Computed values

r²SCAN+SOC predicts that the (0001) surface of Ti2TaMo2 [R-3m] (9.2 Å film) has a N(E) within ~0.2 eV of EF of 1.256 states/eV per atom.
PBEsol predicts that monoclinic TaMo10 (100) [C2/m] (film 5.6 angstroms in thickness) has a N(E) within ~0.2 eV of EF of 1.065 states/eV per atom.
PBEsol gives monoclinic CaCoTeO5 (010) [C2/c] (film 9.2 angstroms in thickness) a N(E) within ~0.2 eV of EF of 0.372 states/eV per atom, a spin polarization near EF of -100 % and a largest atomic spin magnetic moment of 2.499 μ_B.
PBEsol gives the (100) surface of FeB [Cmcm] (7.1 Å film) a N(E) within ~0.2 eV of EF of 0.822 states/eV per atom, a spin polarization near EF of -48.39 % and a largest atomic spin magnetic moment of 1.853 μ_B.
r2SCAN gives a thin (001)-oriented layer of Ta2W (roughly 10 Å in thickness, outermost Ta sites occupied by Ti) a N(E) within ~0.2 eV of EF of 0.792 states/eV per atom.
r2SCAN gives hexagonal DyAgSi [P-62m] a N(E) within ~0.2 eV of EF of 0.966 states/eV per atom, a spin polarization near EF of -80.30 % and a largest atomic spin magnetic moment of 4.737 μ_B.
SOGGA gives monoclinic Ca3Au4Ge2 (110) [C2/m] (film 8.2 angstroms in thickness) a N(E) within ~0.2 eV of EF of 0.420 states/eV per atom.
vdW-DF-C09 predicts that tetragonal La4SnSe3 [I4/mmm] has a N(E) within ~0.2 eV of EF of 0.460 states/eV per atom.